Within transition-state theory on r2SCAN+rVV10, HfI4 adsorbed on a full inhibitor layer of pyridine (bound by pyridine → C5H4N* + ½ H2; 4.7 per nm²), less one molecule per cell, on clean W(110) (cell footprint 1.48 nm², gas pressure set to 10 Pa) (remark: not checked against measurements; it binds more strongly between the inhibitors; with estimated vibrations) is found to have a log₁₀ of the equilibrium fractional surface coverage of the undissociated molecule at 250 °C, reactions excluded of -3.7. Within transition-state theory on HSE06-D3(BJ)//r2SCAN+rVV10, bis(ethylcyclopentadienyl)ruthenium adsorbed on a full inhibitor layer of pyridine (bound by pyridine → C5H4N* + H*; 2.0 per nm²), less one molecule per cell, on amorphous MoO3 with an OH density of 4.1 nm⁻², as a model of native Mo oxide (cell footprint 1.46 nm², gas pressure set to 10 Pa) (remark: not checked against measurements; one patch of a glass that a learned potential made; with estimated vibrations) is found to have a log₁₀ of the equilibrium fractional surface coverage of the undissociated molecule at 250 °C, reactions excluded of -5.8. Within transition-state theory on rev-vdW-DF2//r2SCAN+rVV10, (1,3-cyclohexadiene)(p-cymene)ruthenium adsorbed on a full inhibitor layer of aniline (bound by aniline → C6H6N* + ½ H2; 4.5 per nm²), less one molecule per cell, on clean TiN(100) surface (cell footprint 1.78 nm², gas pressure set to 10 Pa) (remark: not checked against measurements; its electronic state is in doubt; with estimated vibrations) is found to have a log₁₀ of the equilibrium fractional surface coverage of the undissociated molecule at 250 °C, reactions excluded of -8.0. Tricarbonyl(trimethylenemethane)ruthenium adsorbed on a full inhibitor layer of ethanol (bound by EtOH → C2H5O* + ½ H2; 5.9 per nm²), less one molecule per cell, on clean Mo(110) (cell footprint 1.54 nm², gas pressure set to 10 Pa) was studied in transition-state theory on rev-vdW-DF2//r2SCAN+rVV10 (remark: not checked against measurements; it binds more strongly between the inhibitors; the reference layer relaxed to a lower form; with estimated vibrations), where its log₁₀ of the equilibrium fractional surface coverage of the undissociated molecule at 250 °C, reactions excluded equals -12.6.